Task: estimate the r2SCAN+rVV10 result for an MFM capacitor at V = 0 (film: Pca21 HfO2 (001), both electrodes: ZrN (111) with N termination) (8 cation planes thick, rock-salt ZrN strained to fit the film, abrupt single-domain model, polarization counted from cubic fluorite, at the interface that the polarization points away from) (remark: not checked against measurements; the electrode is strained by up to 6.9%; an electrode reconstructed; the film reconstructed here).
Answer: 2D density of O(film)···Zr(electrode) close contacts 7.6 per nm², minimum distance between O in the film and Zr in the electrode 2.13 angstrom, mean interfacial bond length between film O and electrode Zr 2.15 angstrom, 2D density of Hf(film)···Zr(electrode) close contacts 11.5 per nm², minimum distance between Hf in the film and Zr in the electrode 3.27 angstrom and mean interfacial bond length between film Hf and electrode Zr 3.73 angstrom

Q: What does r2SCAN+rVV10 give for a shorted capacitor of polar (Pca21) Hf0.5Zr0.5O2 (001) between Zr-ended ZrN(111) electrodes (8 cation planes thick, ordered alloy, rock-salt ZrN strained to fit the film, abrupt single-domain model, polarization counted from cubic fluorite, at the interface that the polarization points toward) (remark: not checked against measurements; the electrode is strained by up to 6.7%; the film reconstructed here)?
A: The 2D density of O(film)···Zr(electrode) close contacts is 22.7 per nm², the minimum distance between O in the film and Zr in the electrode is 2.19 angstrom, the mean interfacial bond length between film O and electrode Zr is 2.30 angstrom, the Zr(film)–Zr(electrode) contacts per unit interface area is 12.6 per nm², the minimum separation between Zr atoms of the film and Zr atoms of the electrode is 3.01 angstrom and the d_avg for Zr_film–Zr_electrode contacts is 3.30 angstrom.